## (001)-oriented beta-platinum diiodide surface, 6.8 Å thin film
HSE06@PBE results
electron affinity (EA): 5.26 eV

## Zn5Se2Te3 (F222), As substituting for Te (site 1 of 2), 1 in 9
PET-MAD-S 1.6 (machine-learned potential) results
substitution energy E_sub: 1.02 eV